Computed values

Q: What does r²SCAN give for tetragonal Sn$_3$CuPd$_4$Ba$_2$ (space group No. 115)?
A: The volume is 23.5 Å³/atom.

Q: What does r²SCAN give for Ti5In2Ga (space group I4/mmm)?
A: The volume is 17.8 Å³/atom.

Q: What does r²SCAN give for Li3Tl(NO3)4 (space group R32)?
A: The volume is 11.4 Å³/atom.

Task: estimate the r²SCAN result for monoclinic Ga$_2$Ba$_2$SiO$_7$ (space group No. 4).
Answer: volume 15.5 Å³/atom

Q: What does r²SCAN+rVV10 give for Ca6Sn2NSe (space group Fm-3m)?
A: The volume is 27.0 Å³/atom.

Task: estimate the r²SCAN+rVV10 result for Tl4Sm3DyS8 (space group R-3m).
Answer: volume 26.5 Å³/atom

Task: estimate the r²SCAN+U result for rhombohedral MoV$_2$CrO$_6$ (space group No. 146).
Answer: volume 10.5 Å³/atom

Q: What does r²SCAN give for MgCu2Ge (space group Cmcm)?
A: The volume is 15.0 Å³/atom.